DFT results

Task: estimate the PBEsol result for neutral Sb on the Al site (site 2 of 3) in In2Ga2Al3Sb7 (space group No. 1) (28-atom cell).
Answer: calculated energy gap between occupied and unoccupied states 0.000 eV

Q: What does HSE06 give for a neutral Hf vacancy in a sheet of HfZrS2Te2 (36-atom cell) (remark: doubtful: the run may have ended in a false, metastable or unconverged electronic or spin state)?
A: The calculated energy gap between occupied and unoccupied states is 0.000 eV.

Q: What does TPSS give for a neutral Sb vacancy in Ga3PAsSb (space group No. 31) (24-atom cell)?
A: The calculated energy gap between occupied and unoccupied states is 0.000 eV.

Task: estimate the PBEsol result for I incorporated on the Se sublattice (site 1 of 3) in Hg5ZnS3Se3 (space group No. 156) (1 in 9).
Answer: calculated energy gap between occupied and unoccupied states 0.000 eV

Task: estimate the HISS result for a neutral Mg vacancy in MgCu2O4 (space group I41/amd) (28-atom cell).
Answer: calculated energy gap between occupied and unoccupied states 1.086 eV, total spin moment m_s of the cell 2 μ_B and maximum site-projected spin moment 0.474 μ_B

Task: estimate the HSE06 result for V substituting for Se (site 2 of 2) in γ-GaSe (space group R3m) (1 in 14).
Answer: calculated energy gap between occupied and unoccupied states 0.881 eV, total spin moment m_s of the cell 5 μ_B and maximum site-projected spin moment 3.266 μ_B

Q: What does r2SCAN give for Sr substituting for Cd in Cu2CdSnTe4 (space group I-42m) (1 in 4)?
A: The calculated energy gap between occupied and unoccupied states is 0.208 eV.

Q: What does DD-RSH-CAM give for Br incorporated on the O sublattice in ringwoodite (Mg2SiO4) (1 in 32)?
A: The calculated energy gap between occupied and unoccupied states is 4.343 eV, the total spin moment m_s of the cell is 1 μ_B and the maximum site-projected spin moment is 0.122 μ_B.

Q: What does r2SCAN give for neutral F at an interstitial site in B1 InN (32-atom cell)?
A: The calculated energy gap between occupied and unoccupied states is 0.000 eV.

Task: estimate the WC result for Al incorporated on the Sn sublattice (next to 6 Se) in Sn2Ge3SSe4 (space group No. 8) (1 in 6).
Answer: calculated energy gap between occupied and unoccupied states 0.000 eV

Task: estimate the BEEF-vdW result for Y23ScPd4Ni4 (space group Pm).
Answer: calculated energy gap between occupied and unoccupied states 0.000 eV

Q: What does vdW-DF2 give for Te incorporated on the Bi sublattice in MgBi2O6 (space group No. 136) (1 in 8)?
A: The calculated energy gap between occupied and unoccupied states is 0.000 eV.

Q: What does r2SCAN give for neutral La on the K site (site 2 of 2) in RbK2LaI6 (space group No. 146) (30-atom cell)?
A: The calculated energy gap between occupied and unoccupied states is 0.217 eV.

Task: estimate the B3PW91 result for Cr incorporated on the Co sublattice in CoPtF6 (space group No. 148) (1 in 4).
Answer: calculated energy gap between occupied and unoccupied states 0.000 eV, total spin moment m_s of the cell 11 μ_B and maximum site-projected spin moment 2.756 μ_B

Task: estimate the r²SCANh result for a neutral K vacancy (10-fold site) in K5AuO2Te (space group P4/mmm) (36-atom cell).
Answer: calculated energy gap between occupied and unoccupied states 0.000 eV, total spin moment m_s of the cell 1 μ_B and maximum site-projected spin moment 0.121 μ_B

Task: estimate the optB88-vdW result for YP5 (space group P21/m).
Answer: calculated energy gap between occupied and unoccupied states 0.189 eV